SiO2 (P41212), (1 0 1)-oriented surface, α-cristobalite structure, 16.1 Å slab, relaxed in the 1×1 cell, cut between atomic planes 0.43 Å apart, with O outermost on both sides; r²SCAN (remark: may depend on the slab's thickness; the slab may have begun to change phase, so it may depend on the thickness; the clean faces are a reconstruction, which may need heat to form; may be a surface state); ionization potential (IP) of the highest occupied state: 8.48 eV